DFT results

When MgPb<sub>7</sub>Se<sub>8</sub> (space group C2/m) is calculated with r²SCAN, the hole effective mass (harmonic mean over directions) is 0.247 mₑ. When ordered Al<sub>0.125</sub>In<sub>0.125</sub>Ga<sub>0.75</sub>Te<sub>0.5</sub>Se<sub>0.5</sub> (space group P1) is calculated with r²SCAN+D3(BJ), the hole effective mass (harmonic mean over directions) is 0.276 mₑ and the energy of mixing ΔE<sub>mix</sub> (reference states: InGa<sub>3</sub>Te<sub>2</sub>Se<sub>2</sub> and AlGa<sub>3</sub>Te<sub>2</sub>Se<sub>2</sub>, both in space group Cm) is -0.188 meV/atom.